Within DFT (LDA), PtTaS4 [No. 10] (remark: doubtful: it includes the strain energy of another functional's geometry) is found to have a formation energy of -0.72 eV/atom.